Crystal	Symmetry	Case	Method	Result	experiment
NaTiO2	Pmmn	-	DFT (r2SCAN)	density ρ 4.05 g/cc; E_coh per atom 5.52 eV atom⁻¹; density of states at the Fermi level 0.167 per eV per atom	-
Na2TiO3	C2/m, no. 12	-	hybrid DFT (HSE06)	computed lowest direct bandgap 5.02 eV; density ρ 3.60 g/cc; decomposition energy ΔE_d (compound minus competing phases) 32 meV atom⁻¹	Na2TiO3 (phase not stated): density 3.19 g/cm³
Li11Co7Mn2O20	P-1, no. 2	-	r2SCAN+U	E_AFM − E_FM at the same geometry -2.4 meV per magnetic atom; shift in FM stabilisation energy relative to antiparallel order for each 1% of volume expansion -0.05 meV per magnetic atom; excess volume ΔV/V of the FM configuration over the antiparallel configuration 0.00 %; ratio of magnetic moment magnitudes, parallel to antiparallel spin order 1.00	-
LiCaSb	Pnma	-	hybrid DFT (HSE06)	computed E_gap 1.22 eV	-
ScTiPt2In	P42/mnm, no. 136	-	DFT (r2SCAN)	net spin moment 0.00 μ_B/atom	-
ThOsC6	P6/mmm, no. 191	-	r2SCAN+rVV10	density ρ 8.50 g/cc; decomposition energy ΔE_d (compound minus competing phases) 97 meV atom⁻¹; E_coh per atom 7.72 eV atom⁻¹; density of states at the Fermi level 0.39 per eV per atom	-
(XeF5)(BF4)	P4/n, no. 85	-	r2SCAN+D4	mean atomic volume 13.8 Å³/atom	-
Zn2Ru2O7	P-31m, no. 162	-	DFT (r2SCAN)	mean atomic volume 15.3 Å³/atom	-
SrFeSi2O6	Cmcm, no. 63	-	r2SCAN+U	net spin moment 0.00 μ_B/atom	-
BiCuCr2O6	Imm2	transition: Curie	r2SCAN linear response	θ_CW (linear response) 491 K; linear-response magnon bandwidth W 200 meV; linear-response spin-wave stiffness constant 471 meV Å²	-
Ir2ZrGa	I4/mmm, no. 139	-	DFT (PBE)	density ρ 14.07 g/cc; E_coh per atom 6.62 eV atom⁻¹; density of states at the Fermi level 0.26 per eV per atom	-
Zr2N2Te	I4/mmm	compare: structure	RPBE against the same structure	DFT-RPBE total energy minus that of the lower structure reported for this attempt 66 meV atom⁻¹	-
2H-AuAlO2	P63/mmc, no. 194	-	hybrid DFT (HSE06)	computed lowest direct bandgap 2.63 eV	-
TiFeCo4Si2	P4/mmm, no. 123	-	DFT (r2SCAN)	computed E_gap 0.00 eV	-
cubic perovskite cesium manganese trichloride	-	-	PBEsol+DMFT at 600 K	magnetic-ion share of the DMFT DOS at the gap edge where that share is smaller (0 if gapless or if a wide band sets the gap) 0.0 %; average long-lived magnetic moment of the Mn atoms from DMFT 4.9 Bohr magnetons	-
LiPd6B	R-3, no. 148	-	DFT (r2SCAN)	density ρ 9.75 g/cc; decomposition energy ΔE_d (compound minus competing phases) -17 meV atom⁻¹; E_coh per atom 4.34 eV atom⁻¹; density of states at the Fermi level 0.32 per eV per atom	-
RbAg4As2	P63/mmc, no. 194	-	DFT (r2SCAN)	mean atomic volume 23.3 Å³/atom	-
LiMnNbO4	Imma	-	r2SCAN+U	net spin moment 0.00 μ_B/atom	-
LiMg2FeO4	I4/mmm, no. 139	-	r2SCAN+U	formation enthalpy -2.50 eV atom⁻¹	-
B1 scandium monoselenide	-	-	r2SCAN+rVV10	computed E_gap 0.00 eV	-
CaFe11O16	P1	-	r2SCAN+U	density ρ 4.85 g/cc; decomposition energy ΔE_d (compound minus competing phases) 25 meV atom⁻¹	-
Fe3CoB2	Fmm2	-	DFT (r2SCAN)	formation enthalpy -0.23 eV atom⁻¹	-
FeSi(PO4)2	C2/m	-	r2SCAN+U	mean atomic volume 10.3 Å³/atom	-
GdYF6	P-3	-	DFT (r2SCAN)	formation enthalpy -4.43 eV atom⁻¹	-